We ran r2SCAN on HSE06 geometries on platinum substituting for gallium (PtGa) in GaAs (gallium arsenide) (charge 0, spin 3/2, about Td symmetry, nucleus: As with 4 Ga at 2.45 to 2.46 Å, 6.18 Å from the atom with the most spin, mean of 12 alike) (remark: the ground state is unsure; the isotropic part lacks core polarization; in a test radical the isotropic part was over 25% off the all-electron value) and found that its isotropic ⁷⁵As hyperfine coupling a is 16.3 MHz and its axial ⁷⁵As hyperfine coupling b (A∥ = a + 2b) is 3.95 MHz.